Computed values

Calculations on WHfS5 (I4mm) with AM05 yield a density of states within about 0.2 eV of the Fermi energy of 0.468 states/eV per atom.

With GGA-PBEsol, we obtain for SnHgAgMg (F-43m) a density of states within about 0.2 eV of the Fermi energy of 0.487 states/eV per atom and a Fermi-surface average of vF of 10.27 10⁵ m/s.

With GGA-PBEsol, we obtain for Ni3Co3FePd (P4mm) (remark: doubtful) a density of states within about 0.2 eV of the Fermi energy of 1.024 states/eV per atom.

With GGA-PBEsol, we obtain for Cu3Al (Pmmn) (+0.5% biaxial strain in the (010) plane) a density of states within about 0.2 eV of the Fermi energy of 0.328 states/eV per atom.

With PBE+D2, we obtain for MoNbS4 (P-6m2) (+1.5% strain applied along the [11-20] axis) a density of states within about 0.2 eV of the Fermi energy of 0.435 states/eV per atom.

With r²SCAN, we obtain for a nanosheet of GeIn2Te4 (under an in-plane biaxial strain of +1.5%) a density of states within about 0.2 eV of the Fermi energy of 0.182 states/eV per atom, an energy relative to the unstrained structure of 3.416 meV/atom and a mean normal membrane stress (tension positive) of 1.628 N/m.

With GGA-PBE, we obtain for Sn (P63/mmc) a density of states within about 0.2 eV of the Fermi energy of 0.037 states/eV per atom.

Calculations on AgSc2GeN4 (P-6m2) with GGA-PBEsol (remark: doubtful) yield a density of states within about 0.2 eV of the Fermi energy of 0.202 states/eV per atom.

With LDA, we obtain for Nb2SrC2 (P2/m) (+2% biaxial strain in (010), no Poisson relaxation) a density of states within about 0.2 eV of the Fermi energy of 0.619 states/eV per atom.

With GGA-PBE, we obtain for Pt3In3Sn2 (Pmm2) (-1% biaxial strain in the (100) plane) (remark: doubtful) a density of states within about 0.2 eV of the Fermi energy of 0.397 states/eV per atom.

Calculations on B20 NiSi (P213) (+2.4% strain applied along the [111] axis) with GGA-PBEsol yield a density of states within about 0.2 eV of the Fermi energy of 0.344 states/eV per atom, an energy relative to the unstrained structure of 3.796 meV/atom and a σ (uniaxial, tension positive) of 4.528 GPa.

With GGA-PBE, we obtain for PtPd3CuAl3 (P4mm) (-2.4% biaxial strain in the (100) plane) a density of states within about 0.2 eV of the Fermi energy of 0.377 states/eV per atom and a mean in-plane stress σ∥ (positive = tensile) of -0.467 GPa.

Calculations on GaRhLi2 (F-43m) (cell parameters taken from Li2AuGa) with GGA-PBEsol yield a density of states within about 0.2 eV of the Fermi energy of 0.365 states/eV per atom and a Fermi-surface average of vF of 7.188 10⁵ m/s.

With r2SCAN+rVV10, we obtain for TiNbSiGe (Pmm2) (+1% biaxial strain in the (001) plane) a density of states within about 0.2 eV of the Fermi energy of 0.501 states/eV per atom.

With LDA, we obtain for NiCoSi2 (P21) (-1% strain applied along the [001] axis) a density of states within about 0.2 eV of the Fermi energy of 0.392 states/eV per atom, an energy relative to the unstrained structure of 0.812 meV/atom and a σ (uniaxial, tension positive) of -2.451 GPa.

Calculations on LuLaCrGa6 (F-43m) with r²SCAN yield a density of states within about 0.2 eV of the Fermi energy of 0.361 states/eV per atom, a spin polarization near EF of 2.27 % and a maximum local spin moment of 2.877 Bohr magnetons.

Calculations on MoTaS3Se (P3m1) (+1.6% biaxial strain in (0001), no Poisson relaxation) with rev-vdW-DF2 yield a density of states within about 0.2 eV of the Fermi energy of 0.428 states/eV per atom, an energy relative to the unstrained structure of 7.124 meV/atom and a mean in-plane stress σ∥ (positive = tensile) of 3.787 GPa.

With LAK, we obtain for Al2NiRh (P4/mmm) a density of states within about 0.2 eV of the Fermi energy of 0.524 states/eV per atom and a Fermi-surface average of vF of 5.085 10⁵ m/s.

Calculations on FeSe (P4/nmm) with SCAN (remark: doubtful) yield a density of states within about 0.2 eV of the Fermi energy of 0.721 states/eV per atom and a Fermi-surface average of vF of 2.536 10⁵ m/s.

With GGA-PBE, we obtain for SnPdCoTi (F-43m) (15 GPa) a density of states within about 0.2 eV of the Fermi energy of 0.901 states/eV per atom and a Fermi-surface average of vF of 2.362 10⁵ m/s.

With rSCAN, we obtain for GaTlPAs (R3m) (remark: doubtful) a density of states within about 0.2 eV of the Fermi energy of 0.031 states/eV per atom.

With GGA-PBEsol, we obtain for cubic perovskite BaMoO3 (Pm-3m) (at 4 GPa) a density of states within about 0.2 eV of the Fermi energy of 0.355 states/eV per atom.

Calculations on Pb2Si3 (C2/m) with LDA yield a density of states within about 0.2 eV of the Fermi energy of 0.097 states/eV per atom.

Calculations on FeInO3 (R3c) (in the ferromagnetic phase) with WC yield a density of states within about 0.2 eV of the Fermi energy of 0.636 states/eV per atom, a spin polarization near EF of -59.05 % and a maximum local spin moment of 2.420 Bohr magnetons.

Calculations on Sn2CGe (R3m) with GGA-PBE yield a density of states within about 0.2 eV of the Fermi energy of 0.190 states/eV per atom and a Fermi-surface average of vF of 4.500 10⁵ m/s.

Calculations on PdNb2S3Se3 (Cm) (+1.6% uniaxial strain along [010], other dimensions held) with PBE+D3(BJ) yield a density of states within about 0.2 eV of the Fermi energy of 0.168 states/eV per atom, an energy relative to the unstrained structure of 2.295 meV/atom and a σ (uniaxial, tension positive) of 2.595 GPa.

With LDA, we obtain for TaWS3Se (P3m1) a density of states within about 0.2 eV of the Fermi energy of 0.436 states/eV per atom.

With GGA-PBE, we obtain for fluorite-type Ga2Pt (cell parameters taken from PtAl2) a density of states within about 0.2 eV of the Fermi energy of 0.389 states/eV per atom, a Fermi-surface average of vF of 10.46 10⁵ m/s, a Voigt–Reuss–Hill shear modulus of 17.09 GPa, an isotropic Young's modulus in the Voigt–Reuss–Hill (VRH) scheme of 49.21 GPa, an elastic stiffness coefficient c11 of 155.3 GPa and an elastic stiffness coefficient c12 of 126.6 GPa.

With LAK, we obtain for ZrP2 (P6/mmm) (cell parameters taken from YP2) a density of states within about 0.2 eV of the Fermi energy of 0.491 states/eV per atom and a Fermi-surface average of vF of 8.033 10⁵ m/s.

Calculations on Co3Ag3Sn2 (P4mm) (at 10 GPa) with LDA yield a density of states within about 0.2 eV of the Fermi energy of 0.876 states/eV per atom, a spin polarization near EF of -33.21 % and a maximum local spin moment of 0.457 Bohr magnetons.

Calculations on NbRuSr2O6 (P4/mmm) (4.5 GPa) with LDA (remark: doubtful) yield a density of states within about 0.2 eV of the Fermi energy of 0.296 states/eV per atom, a spin polarization near EF of -0.52 % and a maximum local spin moment of 0.539 Bohr magnetons.

Calculations on SnAg3 (Pm-3m) (cell parameters taken from Pt3Sn) with MS2 yield a density of states within about 0.2 eV of the Fermi energy of 0.264 states/eV per atom and a Fermi-surface average of vF of 12.32 10⁵ m/s.